Computed values

zinc oxide, missing Zn atom neighboring Si at the Zn position, charge +2, spin 1, about Cs symmetry, nucleus: Zn with 4 O at 1.94 to 2.00 Å, 2.0 Å from the atom with the most spin, mean of 2 alike, the higher in isotropic coupling's size of 2 such | PBEsol on HSE06 geometries (remark: the isotropic part lacks core polarization) | isotropic ⁶⁷Zn hyperfine coupling a: -8.01 MHz | axial ⁶⁷Zn hyperfine coupling b (A∥ = a + 2b): -1.23 MHz
IGZO (space group P2/m, #10), Mn at the Ga position, Ga and Zn ordered in rows, charge +1, spin 3/2, about Cs symmetry, nucleus: Zn with 4 O at 1.96 to 2.04 Å, 3.36 Å from the atom with the most spin, mean of 2 alike | PBEsol on HSE06 geometries (remark: the isotropic part lacks core polarization) | isotropic ⁶⁷Zn hyperfine coupling a: 4.38 MHz | axial ⁶⁷Zn hyperfine coupling b (A∥ = a + 2b): 0.33 MHz